First-principles data

1. a-SiO2 with 1.4 free OH/nm², ligand transfer O* + COF2 → O-COF* + F*, which hands F to a top Si atom (originally bonded to 4 O), cell area 1.45 nm²: r²SCAN+rVV10 (remark: one patch of a glass that a learned potential made; the site is in a strained three-membered ring; the surface is metastable, as it has a lower form) F-Si separation at the saddle point (bond formed in the reaction) 2.05 Å, C-O separation at the saddle point (bond formed in the reaction) 1.63 Å, carbon-fluorine distance in the transition-state geometry, for the bond that breaks 1.58 Å, lower bound on ν‡, the imaginary frequency at the saddle point 293 cm^-1